Calculated properties

Calculations on the reaction O-H* + CrO2Cl2 → O-CrO2Cl* + HCl (first ligand exchange) on α-cristobalite SiO2(101) with 4.9 single silanols per nm² (1.63 nm² cell) with HSE06-D3(BJ)//r2SCAN+rVV10 (remark: not checked against measurements) yield an adsorption energy before reaction (negative if bound) of -0.51 eV, a reaction energy (from the separated reactants to the separated products) of -0.12 eV, a reaction energy (from the separated reactants to the adsorbed products, before desorption) of -0.34 eV and a desorption energy of the gaseous product of 0.22 eV.